DFT results

With detailed balance with unit sticking on r2SCAN+rVV10//rev-vdW-DF2, we obtain for MoO2(acac)2 adsorbed on Mo(321) (acac: acetylacetonate) (remark: the same calculation in rev-vdW-DF2 missed its lab check on binding energies; some starts fell apart, so it may be short-lived) a log10 of the rate constant for desorption in s⁻¹ at 200 °C of -60.6, a log10 of the rate constant for desorption in s⁻¹ at 300 °C of -46.3 and a log10 of the rate constant for desorption in s⁻¹ at 400 °C of -36.2.

With detailed balance with unit sticking on optB88-vdW//rev-vdW-DF2, we obtain for PhEt adsorbed on Ru(10-11) (PhEt: ethylbenzene) (remark: the same calculation in rev-vdW-DF2 missed its lab check on binding energies) a log10 of the rate constant for desorption in s⁻¹ at 200 °C of -8.8, a log10 of the rate constant for desorption in s⁻¹ at 300 °C of -4.0 and a log10 of the rate constant for desorption in s⁻¹ at 400 °C of -0.6.

With detailed balance with unit sticking on optB88-vdW//rev-vdW-DF2, we obtain for the CH3CCH adsorbate on a Mo/Si-terminated (110) slab of tetragonal MoSi2 (remark: the same calculation in rev-vdW-DF2 missed its lab check on binding energies) a log10 of the rate constant for desorption in s⁻¹ at 200 °C of -12.0, a log10 of the rate constant for desorption in s⁻¹ at 300 °C of -6.8 and a log10 of the rate constant for desorption in s⁻¹ at 400 °C of -3.2.

Calculations on Ir(111) with adsorbed Ir(CH2CHCH2)3 with detailed balance with unit sticking on r2SCAN+rVV10//rev-vdW-DF2 (remark: the same calculation in rev-vdW-DF2 missed its lab check on binding energies) yield a log10 of the rate constant for desorption in s⁻¹ at 200 °C of -0.3, a log10 of the rate constant for desorption in s⁻¹ at 300 °C of 2.8 and a log10 of the rate constant for desorption in s⁻¹ at 400 °C of 5.0.

Calculations on the Si3H8 adsorbate on a Si/Ti-terminated (131) slab of C54-type TiSi2 (bulk axes a < b < c) with detailed balance with unit sticking on r2SCAN+rVV10//rev-vdW-DF2 (remark: the same calculation in rev-vdW-DF2 missed its lab check on binding energies) yield a log10 of the rate constant for desorption in s⁻¹ at 200 °C of -6.4, a log10 of the rate constant for desorption in s⁻¹ at 300 °C of -1.8 and a log10 of the rate constant for desorption in s⁻¹ at 400 °C of 1.4.